First-principles data

bare NiSi(010), in the setting Pnma, whose b is the shortest axis versus amorphous SiO2 with 4.1 OH per nm², initial uptake of tricarbonyl(trimethylenemethane)ruthenium after the inhibitor aniline (100 Pa; a full layer wherever it stays), p_precursor = 10 Pa by transition-state theory on rev-vdW-DF2//r²SCAN+rVV10 (no better than guessing on published processes) (remark: this method missed its lab check on sticking probabilities; first steps on ideal surfaces, not a film's selectivity; one patch of a glass that a learned potential made; the limits are for a further step that takes 1 s or no time; the reference surface relaxed to a lower form; the slab has a lower form; this approach missed its lab check on selectivity; uptake on NiSi(010) is rough) -> lower limit of log10 of the uptake rate on NiSi(010) over that on SiO2 (150 °C) -16.5, lower limit of log10 of the uptake rate on NiSi(010) over that on SiO2 (250 °C) -16.3, lower limit of log10 of the uptake rate on NiSi(010) over that on SiO2 (350 °C) -15.9, upper limit of log10 of the uptake rate on NiSi(010) over that on SiO2 (150 °C) -5.6, upper limit of log10 of the uptake rate on NiSi(010) over that on SiO2 (250 °C) -2.5, upper limit of log10 of the uptake rate on NiSi(010) over that on SiO2 (350 °C) -0.3